DFT results

| compound | system | theory | remark | E_vac − E_CBM [eV] |
|---|---|---|---|---|
| SnBrI | two-dimensional (2D) nanosheet | DFT (PBEsol) | doubtful | 4.1 |
| ordered BiSbSe0.5Te2.5 | two-dimensional (2D) nanosheet, +3% uniaxial strain along the shortest lattice vector | RPBE | - | 4.5 |
| W3Se5S | two-dimensional (2D) nanosheet, ε_biax = +0.5% in plane | rSCAN | doubtful | 3.5 |
| MoSTe | two-dimensional (2D) nanosheet, ε_biax = +1% in plane | HSE06@PBE | doubtful | 3.1 |
| tungsten selenide (WSe2) | two-dimensional (2D) nanosheet, ε_biax = -0.5% in plane | DFT (PBEsol) | - | 3.5 |
| Ge2PBr | two-dimensional (2D) nanosheet, ε_biax = +2% in plane | DFT (PBEsol) | - | 4.5 |
| scandium chloride (ScCl3) | two-dimensional (2D) nanosheet | LDA+U | - | 4.5 |
| W2SeTe3 | sheet | DFT (PBEsol) | doubtful | 4.5 |
| tin oxide (SnO) | two-dimensional (2D) nanosheet | MS2 | - | 2.6 |
| ordered InTe0.5Se0.5 | two-dimensional (2D) nanosheet, ε_biax = -1% in plane | DFT-LDA | - | 4.1 |
| hafnium selenide (HfSe2) | two-dimensional (2D) nanosheet, in the unit cell of TiSe2 | HSEsol | doubtful: this k-mesh is coarse for a metal | 5.1 |
| TeI | two-dimensional (2D) nanosheet, ε_biax = -1.5% in plane | r2SCAN meta-GGA | - | 4.5 |
| SnGeSb4Te8 | sheet, +2% uniaxial strain along a shortest lattice vector, other dimensions held | HSE03 | - | 4.4 |
| tungsten telluride (WTe2) | two-dimensional (2D) nanosheet | HSE03 | - | 3.6 |
| gallium sulfide (GaS) | two-dimensional (2D) nanosheet, ε_biax = +2.4% in plane | DFT (PBE) | - | 4.5 |
| HfZrS2Se2 | sheet, -1% biaxial strain in its plane | DFT (PBE) | - | 5.3 |
| Bi2OSe2 | two-dimensional (2D) nanosheet | DFT (PBEsol) | - | 4.4 |
| ordered Hf0.5Ti0.5AsBr | two-dimensional (2D) nanosheet, ε_biax = +4% in plane | HSE06 hybrid DFT | doubtful | 3.7 |
| As2Se3 | two-dimensional (2D) nanosheet, ΔL/L0 = +2.4% along the in-plane direction orthogonal to a shortest lattice vector, other dimensions clamped | DFT (PBEsol) | - | 4.7 |
| manganese bismuth sulfide (MnBi2S4) | two-dimensional (2D) nanosheet | DFT (PBEsol) | - | 4.7 |
| ordered W0.5Mo0.5S2 | two-dimensional (2D) nanosheet, ε_biax = -0.75% in plane | DFT (PBEsol) | - | 4.0 |
| lead oxide (PbO) | two-dimensional (2D) nanosheet, ε_biax = +1% in plane | DFT (PBE) | - | 1.7 |
| CrPS4 | sheet | HSE03 | - | 4.5 |
| BiSb3Se2Te4 | two-dimensional (2D) nanosheet | HSE06 hybrid DFT | - | 4.4 |
| Sb2SeTe2 | two-dimensional (2D) nanosheet, ε_biax = +1.2% in plane | DFT (PBE) | - | 4.6 |
| hafnium telluride (HfTe5) | two-dimensional (2D) nanosheet, ε_biax = +1.5% in plane | DFT (PBE) | doubtful: the k-points may have missed a band edge, or a crossing of bands | 4.4 |
| AuHO2 | sheet, -1.5% uniaxial strain along a shortest lattice vector | DFT (PBE) | doubtful | 4.9 |
| WTeSe | two-dimensional (2D) nanosheet | DFT (PBE) | - | 3.5 |
| HfSSe | two-dimensional (2D) nanosheet, +1.6% uniaxial strain along the shortest lattice vector | HSE06 hybrid DFT | - | 4.8 |
| Sb2Te3 | sheet | DFT (PBE) | - | 4.2 |
| ordered W0.5Mo0.5Te2 | two-dimensional (2D) nanosheet, ε_biax = +2% in plane | r2SCAN meta-GGA | - | 4.1 |
| Sb2Te2S | two-dimensional (2D) nanosheet | DFT (PBEsol) | - | 4.4 |